* a-InGaZnO₄ (cooling rate 3 K/ps), O atom (bonded to 3 In and 1 Ga; 2.74 Å from the defect) at interstitial H (charge +1; as a hydroxyl; nearest metals Ga at 2.3 Å, In at 2.5 Å, In at 2.8 Å, In at 3.1 Å and Zn at 3.2 Å): r2SCAN (remark: not checked against measurements; a learned potential made the glass; without the cell's charged background, about 0.2 eV higher per unit of positive charge; with the core hole its sign may differ) O 1s binding energy shift without final-state effects, relative to the O average in the defect-free film 0.49 eV, change in the atom's initial-state O 1s binding energy on introducing the defect -0.03 eV